{"compound": "K2Ag2GeS4", "space_group": "Fddd", "system": "V(Ag) (q = 0), Ag-rich", "method": "r2SCAN meta-GGA", "E_f [eV]": 1.2}
{"compound": "ScAu2In", "space_group": "Fm-3m", "system": "V(Au) (q = 0), Au-rich", "method": "r2SCAN meta-GGA", "E_f [eV]": 0.8}
{"compound": "BiCuS2", "space_group": "Pnma", "system": "neutral S vacancy, S-rich", "method": "r2SCAN+rVV10", "E_f [eV]": 1.9}
{"compound": "Rb2HgSnTe4", "space_group": "I-42m", "system": "V(Hg) (q = 0), Hg-rich", "method": "r2SCAN+rVV10", "E_f [eV]": 1.9}
{"compound": "GdAuZn2", "space_group": "Cmcm", "system": "V(Au) (q = 0), Au-rich", "method": "r2SCAN meta-GGA", "E_f [eV]": 2.2}
{"compound": "ScPd6Bi", "space_group": "P4/mmm", "system": "V(Pd) (q = 0), Pd-rich", "method": "r2SCAN meta-GGA", "E_f [eV]": 0.8}
{"compound": "LaRuSi2", "space_group": "P2_1/m", "system": "V(Si) (q = 0), Si-rich", "method": "r2SCAN meta-GGA", "E_f [eV]": 2.3}
{"compound": "TaMnIr2", "space_group": "P4/mmm", "system": "V(Mn) (q = 0), Mn-rich", "method": "r2SCAN meta-GGA", "E_f [eV]": 2.0}
{"compound": "CdAlSbTe", "space_group": "R3m", "system": "neutral Te vacancy, Te-rich", "method": "r2SCAN+rVV10", "E_f [eV]": 2.5}
{"compound": "Ca7Ga3N2", "space_group": "Cmmm", "system": "V(N) (q = 0), N-rich", "method": "r2SCAN meta-GGA", "E_f [eV]": 2.6}
{"compound": "ZnSc4N3", "space_group": "P6_3/mmc", "system": "V(Zn) (q = 0), Zn-rich", "method": "r2SCAN meta-GGA", "E_f [eV]": 1.2}
{"compound": "chalcopyrite CuGaTe2", "system": "V(Cu) (q = 0), Cu-rich", "method": "r2SCAN meta-GGA", "E_f [eV]": 0.2}